Computed values

formula  symmetry  system  method  K_0 [GPa]
LiNbB₃  R-3m  -  DFT (r2SCAN)  80
YZn₂  P6/mmm  -  DFT (r2SCAN)  75
Na₂AuBi  Cmme  -  r²SCAN+rVV10  25
PaOs  Cmcm  -  DFT (r2SCAN)  180
Sc₃Pd₂CuAl₃  P-62m  -  DFT (r2SCAN)  113
Eu₂YBe₂Si₄  P-3m1  -  DFT (r2SCAN)  76
NaTaWO₆  Ima2  -  DFT (r2SCAN)  96
Sc₃ZrSi₈  Pmm2  -  DFT (r2SCAN)  100
CsPd₂As₂  I4/mmm  -  DFT (r2SCAN)  31
Th₃Ir₂AuGa₃  P-62m  -  DFT (r2SCAN)  131
Tl₄TiSe₄  P2₁/c  -  r²SCAN+rVV10  22
CsCl-type LuPd  Pm-3m  -  DFT (PBE)  100
Be4MoO3N2  P3m1  -  DFT (r2SCAN)  247
YFe₂B₂  I4/mmm  no spin  DFT (r2SCAN)  125
Ca₂AlTaO₆  P2₁/c  -  DFT (r2SCAN)  192
LuAgPb  P-62m  -  DFT (r2SCAN)  77
LiMgAlF₆  P-31c  -  DFT (r2SCAN)  100
Ti₃Tc₃Ge₂Si  P-62m  -  DFT (r2SCAN)  209
LiCeCuP₂  P3m1  -  DFT (r2SCAN)  83
Ti3Rh2In3  P-62m  -  DFT (r2SCAN)  136
LiCuO₂  C2/m  -  r²SCAN+rVV10  97
CaMgCu  Pnma  -  DFT (PBE)  40
AlVO₄ (aluminium orthovanadate)  P-1  no spin  DFT (r2SCAN)  172
EuTa₄C₂N₃  P6₃mc  -  DFT (r2SCAN)  279